Computed values

With r2SCAN+U, we obtain for PdCrSbO$_{6}$ [P4$_{2}$nm] (300 K) a third-order force as a percentage of the second-order force for classical thermal displacements of 13, a percentage contribution of four-phonon processes to the scattering of heat-carrying phonons of 12 and a percentage of lattice thermal conductivity from wave-like tunnelling of 1. Calculations on electrons in the conduction band of NdBi$_{2}$O$_{4}$I [P4/mmm] with HSE06 hybrid DFT yield a Seebeck coefficient (1e+18 cm⁻³ doping, 600 K) of -412 uV/K, a Seebeck coefficient (1e+19 cm⁻³ doping, 600 K) of -221 uV/K and a Seebeck coefficient (1e+20 cm⁻³ doping, 600 K) of -77 uV/K. Calculations on electrons in the conduction band of SrAg$_{2}$MgF$_{6}$ [P2$_{1}$/c] with HSE06 with spin–orbit coupling yield a (PF/τ)_max (300 K) of 3.0 ×10¹⁰ W/(m K² s), a (PF/τ)_max (600 K) of 8.4 ×10¹⁰ W/(m K² s) and a (PF/τ)_max (900 K) of 15 ×10¹⁰ W/(m K² s). Calculations on Sr2AgF6 [Cmce] (at 300 K) with r2SCAN meta-GGA yield a median mean free path of heat-carrying phonons of 43 nm, a median velocity of the phonons responsible for heat conduction of 2.4 km s⁻¹ and a median heat-carrier lifetime of 15 ps. Calculations on double perovskite Ca$_{2}$MgTeO$_{6}$ with r2SCAN meta-GGA yield a first-neighbor distance r(Te–O) of 1.92 Å, a first-neighbor distance r(Mg–O) of 2.07 Å and a first-neighbor distance r(Ca–O) of 2.34 Å. With r2SCAN meta-GGA, we obtain for D019 Fe$_{3}$Ga (remark: In frozen waves, with the same functional and other k-points, the mode nearest to the one at 93 cm⁻¹ lies at 79, so that frequency is doubtful) a pressure coefficient of the highest-frequency mode of 3.7 cm-1/GPa, a Grüneisen parameter of the highest-frequency mode of 1.83 and a bulk modulus of 152 GPa. Calculations on ZnScRhO4 [Imma] with r2SCAN meta-GGA yield a hole Fröhlich polaron binding energy of 143 meV and an electron Fröhlich polaron binding energy of 78 meV. With r2SCAN meta-GGA, we obtain for CaIn$_{2}$P$_{2}$ [P6$_{3}$/mmc] a static relative permittivity of 17.1. Calculations on ordered Mg$_{0.25}$Cd$_{0.5}$Zn$_{0.25}$Te [I$\bar{4}$] with r2SCAN+rVV10 yield an upper limit of the phonon spectrum of 274 cm⁻¹, a highest LO phonon frequency at Γ of 274 cm⁻¹, a mean vibrational frequency of 123 cm⁻¹, a Debye temperature from the first moment of the phonon density of states of 236 K, a largest phonon band gap of 65 cm⁻¹ and an E$_{ZPE}$ of 22.8 meV/atom. With r2SCAN with spin–orbit coupling, we obtain for holes in Na2PdP2O7 [C2/c] (remark: The holes are so heavy that they may hop rather than move in bands, which the calculation assumes) a Seebeck coefficient (1e+18 cm⁻³ doping, 300 K) of 772 uV/K, a Seebeck coefficient (1e+19 cm⁻³ doping, 300 K) of 573 uV/K, a Seebeck coefficient (1e+20 cm⁻³ doping, 300 K) of 374 uV/K and a Seebeck coefficient (1e+21 cm⁻³ doping, 300 K) of 168 uV/K. Calculations on BaInP [Pnma] (300 K) with r2SCAN+rVV10 yield a median mean free path of heat-carrying phonons of 55 nm, a median velocity of the phonons responsible for heat conduction of 2.1 km s⁻¹ and a median heat-carrier lifetime of 24 ps. Calculations on AgSnF$_{6}$ [P$\bar{1}$] (300 K) with r2SCAN meta-GGA yield a median group velocity of heat-carrying phonons along the direction of lowest thermal conductivity of 1.6 km s⁻¹ and a median lifetime of heat-carrying phonons along the direction of lowest thermal conductivity of 4.2 ps. With r2SCAN meta-GGA, we obtain for ordered BeSnAs$_{0.5}$P$_{1.5}$ [C2] (remark: signs depend on the cell's orientation) an ionic contribution to the clamped EO tensor element r$_{61}$ of -0.03 pm/V, an ionic contribution to the clamped EO tensor element r$_{43}$ of 0.30 pm/V, an ionic contribution to the clamped EO tensor element r$_{41}$ of -0.15 pm/V, an ionic contribution to the clamped EO tensor element r$_{32}$ of 0.43 pm/V, an ionic contribution to the clamped EO tensor element r$_{12}$ of -0.29 pm/V and an ionic contribution to the clamped EO tensor element r$_{52}$ of 0.27 pm/V. With r2SCAN meta-GGA, we obtain for CaZn$_{2}$ [P6$_{3}$/mmc] an a-axis plasma energy of 4.7 eV and a plasma energy along the c axis of 4.7 eV. With r2SCAN+rVV10, we obtain for β-CsBiS2 [P21/c] an average self-force constant of Cs of 27 N/m, an average self-force constant of Bi of 138 N/m and an average self-force constant of S of 80 N/m. Calculations on BeZnGe$_{2}$As$_{4}$ [I$\bar{4}$] (300 K) with r2SCAN meta-GGA yield a median mean free path of heat-carrying phonons of 300 nm, a median velocity of the phonons responsible for heat conduction of 2.6 km s⁻¹ and a median heat-carrier lifetime of 100 ps. With r2SCAN with spin–orbit coupling, we obtain for mobile holes (h⁺) in AgCuIn$_{2}$Te$_{4}$ [I$\bar{4}$2m] (remark: The undoped crystal's own electrons and holes change the coefficient by 10 μV/K or more up to 10¹⁸ per cm³ at 300 K, up to 10¹⁹ at 600 K and up to 10²⁰ at 900 K, and the second set's often at heavier doping and lower temperature too. Those values, of which some even have their sign reversed, hang on the gap, and on giving electrons and holes the same relaxation time. r2SCAN usually makes a gap too narrow. HSE06 gives these bands a gap of 0.52 eV) a Seebeck coefficient (1e+18 cm⁻³ doping, 900 K) of -108 uV/K, a Seebeck coefficient (1e+19 cm⁻³ doping, 900 K) of -16 uV/K, a Seebeck coefficient (1e+20 cm⁻³ doping, 900 K) of 203 uV/K and a Seebeck coefficient (1e+21 cm⁻³ doping, 900 K) of 95 uV/K. Calculations on wurtzite GaSb [P6$_{3}$mc] with r2SCAN+rVV10 and r2SCAN yield a maximum TSM electromechanical coupling k² of 0.3 %, a largest thin-film piezoelectric coefficient e$_{31}$,f of 0.15 C m⁻² and a maximum energy harvesting figure of merit of 0.16 GPa. With r2SCAN meta-GGA, we obtain for alpha-AgVO$_{3}$ a first-neighbor distance r(V–O) of 1.66 Å and a first-neighbor distance r(Ag–O) of 2.21 Å. Calculations on HfGeS [P4/nmm] with r2SCAN meta-GGA yield a 298 K rms displacement ⟨u_c²⟩^(1/2) of hafnium atoms of 0.058 Å, an rms displacement of Hf perpendicular to c at 298 K of 0.062 Å, a 298 K rms displacement ⟨u_c²⟩^(1/2) of germanium atoms of 0.066 Å, an rms displacement of Ge perpendicular to c at 298 K of 0.063 Å, a 298 K rms displacement ⟨u_c²⟩^(1/2) of sulfur atoms of 0.066 Å and an rms displacement of S perpendicular to c at 298 K of 0.068 Å. With HSE06 with spin–orbit coupling, we obtain for mobile holes (h⁺) in coesite (SiO$_{2}$) a (PF/τ)_max (300 K) of 10 ×10¹⁰ W/(m K² s), a (PF/τ)_max (600 K) of 19 ×10¹⁰ W/(m K² s) and a (PF/τ)_max (900 K) of 23 ×10¹⁰ W/(m K² s). Calculations on Nd$_{4}$O$_{4}$Se$_{3}$ [Amm2] with r2SCAN meta-GGA (remark: 4f levels left out) yield a calculated band gap of the nonpolar reference structure of 1.39 eV. Calculations on beta-SnS with HSE06 with spin–orbit coupling yield a Seebeck coefficient S$_{c}$ of the undoped material at 300 K of 911 uV/K, a Seebeck coefficient S$_{c}$ of the undoped material at 600 K of 541 uV/K and a Seebeck coefficient S$_{c}$ of the undoped material at 900 K of 409 uV/K. Calculations on PtSnO4 [I41md] with r2SCAN meta-GGA yield an average frequency weighted by the Pt partial VDOS of 203 cm⁻¹, an average frequency weighted by the Sn partial VDOS of 217 cm⁻¹ and an average frequency weighted by the O partial VDOS of 494 cm⁻¹.